First-principles data

compound; space group; theory; result
L12 Pd3Au; Pm-3m; r2SCAN; "average net Bader charge per Pd atom 0.05 e; average net Bader charge per Au atom -0.16 e"
URhAl; P-62m; r2SCAN; "wavelength at the reflectance minimum 440 nm; reflectance at the dip 46 %"
K2LiCrH6; P-3m1; r²SCAN shifted to the HSE06 gap; "ordinary refractive index at 589 nm 1.67; refractive index nc at 589 nm 1.73"
PtAg₄; R3̄m; r2SCAN; N(EF) 0.31 per eV per atom
MgSnAsP; I212121; r²SCAN+rVV10; "band gap pressure coefficient 85.3 meV/GPa; theoretical ∂Eg/∂(ln V) -5.06 eV; theoretical logarithmic volume derivative of the minimum direct bandgap -5.06 eV; inverse volume compressibility 59.3 GPa"
AuInS₂; P6₃/mmc; r2SCAN; "n(Au 5d) per atom summed over filled states 9.6; centroid of the occupied Au 5d PDOS (E_VBM = 0) -2.61 eV; n(In 5s) per atom summed over filled states 0.9; centroid of the occupied In 5s PDOS (E_VBM = 0) -6.12 eV; n(In 5p) per atom summed over filled states 1.6; n(S 3p) per atom summed over filled states 4.7"
Ca₂Au₃Zn₄Sn; P4̄m2; r2SCAN; "average net Bader charge per Ca atom 1.46 e; average net Bader charge per Au atom -1.16 e; average net Bader charge per Zn atom 0.15 e; average net Bader charge per Sn atom -0.05 e"
HfPd₇Ga₂; I4/mmm; r2SCAN; "Ga quadrupolar coupling magnitude 4.02 MHz; max. NQR freq. (Ga) 2.01 MHz"
C₂₂H₂₂MnN₈O₆S₂; P1̄; r²SCAN+rVV10; "ΔE to next VB (same spin) 0.82 eV; energy separation between the spin-up and spin-down valence-band maxima 1.81 eV"
Ba₄PdBi₂Sb₂; C2/m; r²SCAN shifted to the HSE06 gap + SOC; "refractive index in the long-wavelength limit 3.70; electronic dielectric constant 13.7; real part of the complex refractive index at 589 nm 3.65; zero-frequency electronic birefringence Δn(0) 0.582; double refraction for 589 nm light 0.836; photon energy hν at the 1 per micron onset of direct absorption 0.72 eV"
Ti₂Pd; Cmcm; r2SCAN; "average Bader volume of Ti 14.0 Å³; average Bader volume of Pd 20.4 Å³"
Zr₂Ni₂Ga; P4/mbm; r2SCAN; V/N 16.1 Å³/atom